Computed values

1. MoCaB$_4$ (P6/mmm): r²SCAN small-sphere absorption in water over the 400–700 nm range 14 μm²/μm³, small-sphere absorption in water over the 700–1350 nm range 7.0 μm²/μm³